Q: What does VASP (PBEsol, Makov-Payne) give for a fourfold-coordinated vacancy in HfO2 at Δμ(O) = −1.9 eV?
A: The adiabatic detrapping energy of the first captured electron is 1.83 eV.